PET-MAD corrected by r²SCAN gives tetragonal LaVO4 in I41/amd (temperature: 1200) a thermal expansion anisotropy (α_max − α_min along the cell axes) from 300 K to 1200 K in MD with a DFT-corrected potential of 7.1 ×10⁻⁶ K⁻¹ and a magnitude of the mean CLTE, 300 K to 1200 K of 5.7 ×10⁻⁶ K⁻¹.